With HSE06 hybrid DFT, we obtain for InGa₅N₆ (space group P-4m2, #115) a formation enthalpy of -0.42 eV per atom.
With r2SCAN meta-GGA, we obtain for Be₂Ge₅N₈ (space group Pnma, #62) a formation enthalpy of -0.42 eV per atom.
Calculations on Cd₂AsI (space group I-42d, #122) with HSE06+D3 yield a formation enthalpy of -0.28 eV per atom.
With r2SCAN meta-GGA, we obtain for TiW3 (space group R-3m) a formation enthalpy of -0.02 eV per atom.
With r²SCAN+rVV10, we obtain for RbB4N4 (space group P-6m2) a formation enthalpy of -1.24 eV per atom.
Calculations on NaCdBS₃ (space group Cc, #9) with r²SCAN+rVV10 yield a formation enthalpy of -0.85 eV per atom.
Calculations on OsIrGeAs3 (space group Pm) with r²SCAN+rVV10 yield a formation enthalpy of -0.32 eV per atom.
Calculations on Cu2Ag6Zn3Si2 (space group P-43m) with r2SCAN meta-GGA yield a formation enthalpy of 0.07 eV per atom.
Calculations on RbCuTeS₃ (space group P2₁/c, #14) with r²SCAN+rVV10 yield a formation enthalpy of -0.54 eV per atom.
Calculations on Si₂BP (space group I-42d, #122) with r2SCAN meta-GGA yield a formation enthalpy of -0.20 eV per atom.
With r²SCAN+rVV10, we obtain for Hf3InC (space group Pm-3m) a formation enthalpy of -0.57 eV per atom.
With r2SCAN meta-GGA, we obtain for Ca2InO(OH)3 (space group R3m) a formation enthalpy of -1.93 eV per atom.